{"compound": "Pd(111)/Na3P(0001)", "method": "r²SCAN+rVV10", "remark": "this method failed a lab check: work of separation", "work of separation [J m⁻²]": 1.22}
{"compound": "rhombohedral MoS2(0001) with a MoO3(100) overlayer", "method": "r²SCAN+rVV10 with HSE06 band edges", "VBO (MoO3 − MoS2) [eV]": -2.35, "CBO (MoO3 − MoS2) [eV]": -0.562}